First-principles data

crystal; system; theory; remark; result
native cobalt oxide, modelled as wurtzite CoO(0001) with 5.7 bridging OH/nm²; reaction HfCp(NMe2)3 → Hf(C5H5)(NMe2)2* + NMe2* (HfCp(NMe2)3 = (cyclopentadienyl)tris(dimethylamido)hafnium), simulation cell cross-section 1.40 nm²; r²SCAN+rVV10; -; "Hf–O separation at the saddle point for the bond that forms 2.11 Å; N–Co separation at the saddle point for the bond that forms 1.93 Å; Hf–N separation at the saddle point for the bond that breaks 3.25 Å; lower bound for the imaginary normal-mode frequency of the first-order saddle point 36 cm^-1"
dried amorphous SiO2, with strained, exposed Si and 1.4 free OH per nm²; "reaction Hf(MeCp)2Me(OMe) → Hf(MeCp)2(OMe)* + Me* (opening one of the surface's Si-O bonds; Hf(MeCp)2Me(OMe) = methoxo(methyl)bis(methylcyclopentadienyl)hafnium), 1.45 nm² cell"; r²SCAN+rVV10; "one patch of a glass that a learned potential made; the slab has a lower form"; "Hf–O separation at the saddle point for the bond that forms 2.22 Å; C–Si separation at the saddle point for the bond that forms 2.52 Å; Hf–C separation at the saddle point for the bond that breaks 2.37 Å; O–Si separation at the saddle point for the bond that breaks 1.73 Å; lower bound for the imaginary normal-mode frequency of the first-order saddle point 199 cm^-1; zero-point correction to the TS energy referenced to the separated reactants 0.12 eV"
bare a-HfO2; reaction Hf(OtBu)4 → Hf(OtBu)3* + OtBu* (Hf(OtBu)4 = tetrakis(tert-butoxo)hafnium), simulation cell cross-section 1.19 nm²; r²SCAN+rVV10; "crowded by its periodic images; one patch of a glass that a learned potential made"; "Hf-O distance at the transition state (a bond that the reaction forms, shorter of two) 1.96 Å; Hf-O distance at the transition state (a bond that the reaction forms, longer of two) 2.03 Å; Hf–O separation at the saddle point for the bond that breaks 2.87 Å; lower bound for the imaginary normal-mode frequency of the first-order saddle point 49 cm^-1"
clean TiN(100) surface; reaction Hf(OtBu)4 → Hf(OtBu)3* + OtBu* (Hf(OtBu)4 = tetrakis(tert-butoxo)hafnium), simulation cell cross-section 1.78 nm²; r²SCAN+rVV10; crowded by its periodic images; "Hf–O separation at the saddle point for the bond that breaks 3.47 Å; lower bound for the imaginary normal-mode frequency of the first-order saddle point 102 cm^-1; zero-point correction to the TS energy referenced to the separated reactants 0.03 eV"